DFT results

1. InGaZnO₄ (amorphous), O atom (bonded to 2 In, 1 Ga and 1 Zn; 3.47 Å from the defect) at an O vacancy (charge 0; the missing O was bonded to 2 In and 1 Zn; nearest metals Zn at 1.7 Å, In at 1.8 Å, In at 2.2 Å, Zn at 2.7 Å and Zn at 3.1 Å): LAK on r²SCAN geometries (remark: such values missed their lab check; a learned potential made the glass) quadrupole coupling C_Q of ¹⁷O -2.83 MHz